DFT results

Measurements on Ni2P (P-62m) find a density of 7.33 g/cm³ (hexagonal) and a = 5.85, c = 3.37 Å (Fe2P type). With PBEsol, we obtain for Ni2P in P-62m a density of 7.623 g/cm^3, a mean NN distance of 2.236 Å, a unit-cell edge length a of 5.803 Å, a length of lattice vector c of 3.325 Å and a first-shell ⟨d⟩ at the Ni site of 2.467 Å.
With PBEsol, we obtain for L12 NiAu<sub>3</sub> (+3% [110] uniaxial strain) a density of 17.17 g/cm^3, a mean NN distance of 2.793 Å, a d<sub>min</sub>(Au–first shell) of 2.793 Å, a longest center-to-vertex distance in the Au coordination polyhedron of 2.892 Å and a mean transverse strain ε<sub>trans</sub> of -1.255 %.
Calculations on AuInSe<sub>2</sub> in P3m1, #156 with PBEsol yield a density of 7.082 g/cm^3, a mean NN distance of 2.577 Å, a unit-cell edge length a of 4.296 Å, a length of lattice vector c of 6.890 Å and a ⟨d<sub>NN</sub>⟩ (Se site, 4-fold coordination) of 2.639 Å.
With PBEsol, we obtain for CaZnHf<sub>2</sub>O<sub>6</sub> in P4/mmm, #123 a density of 6.993 g/cm^3, a mean NN distance of 2.186 Å, a unit-cell edge length a of 4.047 Å, a length of lattice vector c of 8.097 Å and a ⟨d<sub>NN</sub>⟩ (Hf site, 6-fold coordination) of 2.024 Å.